Simulation summary

When NiCuSb2 [P-3m1, no. 164] (crystal structure from r2SCAN) is calculated with r2SCAN meta-GGA, the ρ₀λ product along a (constant mean free path approximation) is 10.3 ×10⁻¹⁶ Ω m², the (ρ₀λ)_c, constant mean free path is 15.6 ×10⁻¹⁶ Ω m² and the resistivity-mean free path product ρλ in the constant-λ approximation (from the orientationally averaged conductivity) is 11.6 ×10⁻¹⁶ Ω m². We ran LAK on ScNiGa2 [Cmcm] (r2SCAN structure, axes a < c < b) and found that its ρ₀λ product along a (constant mean free path approximation) is 11.4 ×10⁻¹⁶ Ω m², its resistivity–mean free path product for transport along b, constant-λ approximation is 18.3 ×10⁻¹⁶ Ω m², its (ρ₀λ)_c, constant mean free path is 19.7 ×10⁻¹⁶ Ω m² and its resistivity-mean free path product ρλ in the constant-λ approximation (from the orientationally averaged conductivity) is 15.5 ×10⁻¹⁶ Ω m².